Fe2WCSn [P4/mmm], +2% biaxial strain in the (001) plane, other dimensions held | r2SCAN+rVV10 | net magnetic moment 0.80 μB/atom
TaTiNb4Ge4 [P4/m], +0.75% biaxial strain in the (110) plane | PET-MAD-S 1.6 (machine-learned potential) | volume 16.7 Å³/atom
Ni₂Ru₇ [No. 71] | r2SCAN | density of states within about 0.2 eV of the Fermi level 1.131 states/eV per atom
Ag₂In₂STe₃ [No. 5], at 3 GPa | PBEsol | hole mass (harmonic mean over directions) 0.127 m_e
Ba₂FeF₆ [No. 139], spin-paired calculation | PBEsol | density of states within about 0.4 eV of the Fermi level 0.725 states/eV per atom | energy relative to the ferromagnetic start 1261 meV per Fe atom
In2GeCl6 [P-3m1] | r2SCAN+rVV10 | volume 25.1 Å³/atom
YBrClI [No. 2] | r2SCAN+D3(BJ) | volume 30.5 Å³/atom
TiTaWCo [F-43m] | r2SCAN | density 13.10 g/cm³ | mean distance to the nearest neighbour 2.688 Å | lattice constant a 6.207 Å | mean distance from the W site to its 8 nearest neighbours 2.688 Å